Computed values

barium nickel fluoride Ba2NiF6 [I4/mmm] by r2SCAN+U (remark: has imaginary modes) -> most imaginary phonon frequency -64 cm-1, highest phonon frequency 520 cm-1, highest longitudinal phonon frequency at gamma 518 cm-1
Ag4ZrS4 [I-42m] by DFT-r2SCAN (remark: has imaginary modes) -> most imaginary phonon frequency -17 cm-1, highest phonon frequency 394 cm-1, highest longitudinal phonon frequency at gamma 394 cm-1